Computed values

diamond-cubic Ge (Fd-3m), point defect Co_Ge, at the measured lattice, charge 0, spin 1/2, about C3v symmetry, nucleus: Ge with 4 Ge at 2.45 Å, 6.18 Å from the atom with the most spin, mean of 3 alike | r2SCAN on HSE06 geometries (remark: may be spin-contaminated) | net unpaired spin inside the atomic Voronoi polyhedron 0.000 electrons
monoclinic HfO₂ (P2₁/c), V_O-W_Hf complex, charge +1, spin 1/2, on the O site with 4 Hf at a mean 2.20 Å, about C1 symmetry, nucleus: Hf with 6 O at 2.03 to 2.25 Å, 3.38 Å from the atom with the most spin | HSE06 hybrid DFT | net unpaired spin inside the atomic Voronoi polyhedron -0.018 electrons | p-projected spin magnetization within the atom's PAW sphere -0.001 electrons | atomic d spin population ρ_d (PAW sphere) -0.007 electrons
wurtzite GaN (P63mc), Fe on Ga's site next to interstitial N, charge 0, spin 2, about Cs symmetry, nucleus: Fe with 5 N at 1.77 to 2.06 Å, part of the defect and with the most spin | HSE06 hybrid DFT | net unpaired spin inside the atomic Voronoi polyhedron 3.551 electrons | net s-electron spin within the atom's projector augmented-wave sphere 0.016 electrons | p-projected spin magnetization within the atom's PAW sphere 0.063 electrons | atomic d spin population ρ_d (PAW sphere) 3.385 electrons
anatase TiO₂, Hᵢ-Y_Ti complex, charge +1, spin 1/2, about Cs symmetry, nucleus: O with 3 Ti at 1.92 to 1.99 Å, 2.69 Å from the atom with the most spin, mean of 2 alike | r2SCAN on HSE06 geometries (remark: a lower, rearranged state exists) | net unpaired spin inside the atomic Voronoi polyhedron 0.046 electrons